Calculated properties

crystal  symmetry  case  theory  remark  calculated Eg^dir [eV]
monoclinic Ba2Ag5LaSe5S  Cm  +1% isotropic strain within the (010) plane  HSE06  -  2.048
orthorhombic Ca2ZnO3  Pnma  -  LDA  -  3.058
cubic silver arsenide (Ag3As)  Pm-3m  -  HSE06  -  2.145
BeP  C2/m  -  TASK  -  2.280
orthorhombic BaLaCuSe3  Cmcm  -  r2SCAN  -  1.655
rhombohedral Na2TaBiO6  R3  +1.6% equibiaxial strain in (10-10), other strain components zero  LDA  -  1.457
rhombohedral MgZn4S4Te  R3m  -  r2SCAN  -  0.777
orthorhombic Sn5Ge4Si  Imm2  P = 6 GPa  HSE06  doubtful  0.278